formula, space group, functional, result, experimental value
perovskite manganese metagermanate, -, r²SCAN, "gain of the lowest order found, collinear or not, over the try's own 0.0 meV per magnetic atom; gain of a non-collinear order with the crystal held 0.0 meV per magnetic atom; gain of a non-collinear order over the lowest collinear one 0.0 meV per magnetic atom; gain of a non-coplanar order over the lowest flat or collinear one 0.0 meV per magnetic atom; lead of the lowest order, collinear or not, over parallel spins 29 meV per magnetic atom; magnetisation with spins free to turn 0.00 T", -
K2LiMnH6, Fm-3m, r²SCAN, density 1.98 g/cm³; energy above competing phases 47 meV/atom; cohesive energy 2.30 eV/atom; states at Fermi level 0.13 per eV per atom, -
delafossite cuprous ferrite, -, G0W0 from HSE06, least direct gap within one spin by G0W0 from HSE06 1.95 eV; splitting of the conduction edge between the spins by G0W0 from HSE06 0.00 eV; band gap by G0W0 from HSE06 1.76 eV; splitting of the valence edge between the spins by G0W0 from HSE06 0.00 eV, band gap 1.5 eV (delafossite)
double perovskite barium nickel tungstate, -, r²SCAN, energy of formation -2.62 eV/atom, -